First-principles data

crystal & method & remark & result \\
\hline
Nb(110)/TiAl$_{3}$(001) interface, coincidence cell 3 & r2SCAN+rVV10 & - & work of separation 4.32 J/m²; shortest interatomic distance across the interface 2.73 Å; Φ(film) − Φ(substrate) 0.410 eV \\
MgTe(11$\bar{2}$0) covered by Ag(111), coincidence cell 2 & r2SCAN+rVV10 with HSE06 band edges & this method failed a lab check: a barrier's change between two metals on one substrate & barrier height Φ$_{Bn}$ 1.51 eV; barrier height Φ$_{Bp}$ 1.60 eV \\
Cu(111) on top of baddeleyite-type HfO$_{2}$(001) & r2SCAN+rVV10 with HSE06 band edges & - & barrier height Φ$_{Bn}$ 1.74 eV \\
BaO$_{2}$H$_{2}$(001) on top of Ge(111) & r2SCAN+rVV10 with HSE06 band edges & - & valence-band edge of the film above that of the substrate -2.68 eV; conduction-band edge of the film above that of the substrate 3.12 eV \\
Im-3m Li(110) on P63/mmc Ti2AlC(0001) & r2SCAN+rVV10 & - & work of separation 2.07 J/m²; shortest interatomic distance across the interface 2.76 Å; Φ(film) − Φ(substrate) -1.57 eV \\
In(101) on HfO2(001) (tetragonal zirconia structure) & r2SCAN+rVV10 with HSE06 band edges & - & barrier height Φ$_{Bn}$ 1.32 eV \\
HfN(100)/RbCaF$_{3}$(100) interface & r2SCAN+rVV10 & - & shortest interatomic distance across the interface 2.34 Å; interfacial dipole energy 2.84 eV \\
In$_{0.25}$Al$_{0.4375}$Ga$_{0.3125}$As/In$_{0.625}$Al$_{0.3125}$Ga$_{0.0625}$As heterojunction, pseudomorphic on InP(001) & HSE06 + SOC & - & conduction-band edge of the second layer above that of the first layer -0.248 eV; valence-band edge of the first layer above that of the second layer -0.0203 eV; calculated E$_{g}$(first layer) 1.30 eV; calculated E$_{g}$(second layer) 1.03 eV \\
Mo$_{3}$Si–ZnSe(110) interface & r2SCAN & - & interface energy per unit area 1.88 J/m² \\
CoSi$_{2}$(111)/InSbS$_{3}$(001) interface & r2SCAN+rVV10 & - & shortest interatomic distance across the interface 2.18 Å; interfacial dipole energy 0.0509 eV \\
P21/c La2SiO5(100) on R-3c AlF3(10-14), fit 2 & r2SCAN+rVV10 & - & work of separation 0.964 J/m²; shortest interatomic distance across the interface 1.80 Å; interfacial dipole energy -3.14 eV \\
TlInTe$_{2}$(211) covered by cubic TaN(100) & r2SCAN+rVV10 with HSE06 band edges & this method failed a lab check: a barrier's change between two metals on one substrate & barrier height Φ$_{Bn}$ 0.0548 eV; barrier height Φ$_{Bp}$ 0.858 eV \\